Calculated properties

hexagonal Hf(10-10) on wurtz-stannite Cu<sub>2</sub>CdSiSe<sub>4</sub>(010), coincidence cell 4 by r²SCAN+rVV10 (remark: this method failed a lab check: work of separation) => ideal work of separation (W<sub>sep</sub>) 2.58 J m⁻²
CsCl-type TbZn(110) on fcc Ac(111) by r²SCAN+rVV10 => ideal work of separation (W<sub>sep</sub>) 1.76 J m⁻², shortest interatomic distance across the interface 3.20 Å, contact potential V<sub>c</sub> 0.541 eV
hexagonal InN(0001)A on rhombohedral Cs<sub>2</sub>O(0001) by r²SCAN+rVV10 => ideal work of separation (W<sub>sep</sub>) 0.555 J m⁻², shortest interatomic distance across the interface 3.34 Å, dipole-induced potential shift at the interface 2.66 eV
hexagonal AlN(10-10) on monoclinic Lu<sub>2</sub>WO<sub>6</sub>(101), coincidence cell 3 by r²SCAN+rVV10 => ideal work of separation (W<sub>sep</sub>) 2.48 J m⁻², shortest interatomic distance across the interface 1.79 Å, dipole-induced potential shift at the interface -0.183 eV
orthorhombic GeAsSe(001) on cubic HfO<sub>2</sub>(110) by r²SCAN+rVV10 => ideal work of separation (W<sub>sep</sub>) 0.468 J m⁻², shortest interatomic distance across the interface 2.98 Å, dipole-induced potential shift at the interface -0.285 eV
orthorhombic GeAsSe(001) on rhombohedral Ga<sub>2</sub>O<sub>3</sub>(01-12) by r²SCAN+rVV10 => ideal work of separation (W<sub>sep</sub>) 0.527 J m⁻², shortest interatomic distance across the interface 2.74 Å, dipole-induced potential shift at the interface -0.936 eV
monoclinic La<sub>2</sub>Si<sub>2</sub>O<sub>7</sub>(011) on hexagonal MoS<sub>2</sub>(0001) by r²SCAN+rVV10 => ideal work of separation (W<sub>sep</sub>) 0.345 J m⁻², shortest interatomic distance across the interface 3.13 Å, dipole-induced potential shift at the interface -0.580 eV
R-3m CdCN2(11-20) on P63mc ZnO(11-20) by r²SCAN+rVV10 => ideal work of separation (W<sub>sep</sub>) 1.01 J m⁻², shortest interatomic distance across the interface 2.07 Å, dipole-induced potential shift at the interface -1.39 eV
R32 Ni3S2(10-11) on R-3m MgAl2Se4(0001) by r²SCAN+rVV10 (remark: this method failed a lab check: work of separation) => ideal work of separation (W<sub>sep</sub>) 0.304 J m⁻²
R-3m RbHoSe2(10-14) on R-3c Al2O3(0001) by r²SCAN+rVV10 => ideal work of separation (W<sub>sep</sub>) 1.16 J m⁻², shortest interatomic distance across the interface 2.40 Å, dipole-induced potential shift at the interface -0.246 eV
tetragonal Ba<sub>2</sub>OTe(001) on cubic Ca<sub>3</sub>BiN(110), coincidence cell 2 by r²SCAN+rVV10 => ideal work of separation (W<sub>sep</sub>) 0.433 J m⁻², shortest interatomic distance across the interface 3.09 Å, dipole-induced potential shift at the interface -0.154 eV
tetragonal Nb<sub>4</sub>O<sub>5</sub>(100) on hexagonal Ru(0001), coincidence cell 2 by r²SCAN+rVV10 => ideal work of separation (W<sub>sep</sub>) 3.88 J m⁻², shortest interatomic distance across the interface 2.22 Å, contact potential V<sub>c</sub> -0.907 eV
orthorhombic Ag2BaSnSe4(001) with a cubic CoGa(110) overlayer, coincidence cell 2 by r²SCAN+rVV10 (remark: this method failed a lab check: work of separation) => ideal work of separation (W<sub>sep</sub>) 1.43 J m⁻²
tetragonal ZrO<sub>2</sub>(001) on layered antiperovskite Na<sub>4</sub>OI<sub>2</sub>(001) by r²SCAN+rVV10 => ideal work of separation (W<sub>sep</sub>) 0.252 J m⁻², shortest interatomic distance across the interface 2.62 Å, dipole-induced potential shift at the interface 0.460 eV
cubic ScF<sub>3</sub>(110) on antifluorite K<sub>2</sub>Te(110) by r²SCAN+rVV10 => ideal work of separation (W<sub>sep</sub>) 0.750 J m⁻², shortest interatomic distance across the interface 2.60 Å, dipole-induced potential shift at the interface 2.35 eV
tetragonal TiAl<sub>3</sub>(112) on L12 Ni<sub>3</sub>Si(110), coincidence cell 2 by r²SCAN+rVV10 => ideal work of separation (W<sub>sep</sub>) 4.65 J m⁻², shortest interatomic distance across the interface 2.32 Å, contact potential V<sub>c</sub> -0.150 eV